Computed values

Within RPBE//r2SCAN+rVV10, (tert-butyl)(dimethylamino)dimethylsilane adsorbed on bare tungsten(110) (1.13 nm² of surface per supercell) (remark: not checked against measurements) is found to have an adsorption energy of the intact molecule, negative when bound of 0.80 eV.
Within r2SCAN+rVV10, the reaction HfCl4 → HfCl3* + Cl* at a full inhibitor layer of aniline (bound by aniline → C6H6N* + ½ H2; 4.0 per nm²) on 0.25 ML O(hcp)/Ru(0001) in the (2×2) phase (1.76 nm² of surface per supercell) (remark: not checked against measurements; includes a rearrangement of the surface; other bonds change too; the inhibitors move aside, over an unknown barrier) is found to have a ΔE_rxn (separated reactants → adsorbed products) of -0.78 eV.
Within optB88-vdW//r2SCAN+rVV10, the reaction [C6H5O3P]H* + MoCl5 → [C6H5O3P]MoCl4* + HCl at a full inhibitor layer of phenylphosphonic acid (bound by PhPO3H2 → PC6H6O3* + ½ H2; 4.5 per nm²), less one molecule per cell, on clean (100)-oriented TiN surface (1.78 nm² of surface per supercell) (remark: not checked against measurements; an unconfirmed saddle; the adsorbed precursor is ionized, so this holds only at about one per cell) is found to have a transition-state energy relative to the adsorbed state of 2.19 eV.
H2 adsorbed on amorphous WO3 with 4.1 OH/nm² (native-oxide model for W) after O-H* + MoO2Br2 → O-MoO2Br* + HBr (1.46 nm² supercell, gas pressure 10 Pa) was studied in transition-state theory on r2SCAN+rVV10 (remark: not checked against measurements; one patch of a glass that a learned potential made), where its log10 of the equilibrium site occupancy (fraction of sites) by the intact molecule at 250 °C, neglecting reactions equals -7.3.